Calculations on the recoil ejection of OH from the surface of α-quartz SiO2(10-10) with 7.6 vicinal silanols per nm² (kick along the outward normal to the group OH as a whole, which has 1 O-Si bond to the surface and whose O lies 0.01 Å below the highest atom, 1.31 nm² cell at 0 K, one trajectory after a recoil of 7.778 eV) with r2SCAN molecular dynamics yield an outward normal displacement Δz of OH at 5.97 fs of 0.53 Å, an outward normal displacement Δz of OH at 13.09 fs of 1.06 Å, an outward normal displacement Δz of OH at 21.87 fs of 1.54 Å, an outward normal displacement Δz of OH at 33.87 fs of 2.03 Å, an outward normal displacement Δz of OH at 48.87 fs of 2.52 Å and an outward normal displacement Δz of OH at 66.87 fs of 3.01 Å.

Calculations on H2 adsorbed on β-Si3N4(0001) with 6.0 OH and 6.0 NH per nm², carrying the product of Mo(CO)6 → Mo(CO)5* + CO (in-plane cell area 1.50 nm²) with transition-state theory on rev-vdW-DF2//r2SCAN+rVV10 (remark: not checked against measurements; the slab has a lower form) yield a log10[k_des,mol (s⁻¹)] at 450 °C of 13.1.